Simulation summary

Calculations on a Ga atom (neighbours O at 1.79, 1.82, 1.83 and 1.85 Å; nearest metal Ga at 2.91 Å; 4.41 Å from the defect) at an O vacancy holding one H (charge 0; as H on metal; the missing O was bonded to 2 In and 1 Ga; nearest metals Ga at 1.8 Å, In at 2.3 Å, Zn at 2.9 Å, In at 3.0 Å and Ga at 3.1 Å) in underdense amorphous InGaZnO<sub>4</sub> of density 4.75 g/cm³ with r2SCAN (remark: a learned potential made the glass; this form is never the stable one in HSE06) yield a spin-up minus spin-down s-electron count in the atomic PAW sphere of 0.004 electrons, a l = 1 projected spin population in the atom's PAW augmentation sphere of 0.005 electrons and a d-projected spin population within the atomic PAW sphere of 0.001 electrons.